First-principles data

Crystal  Space group  Theory  Remark  Mixing enthalpy with respect to I4/mmm Cs2PtF4Cl2 and I4/mmm Cs2PtF4Br2 [meV per atom]
tetragonal Cs2PtF4BrCl  I4mm, #107  PET-MAD-S 1.6+D3(BJ) (machine-learned potential)  doubtful: the cell and its end members may not have kept one structure  -0.769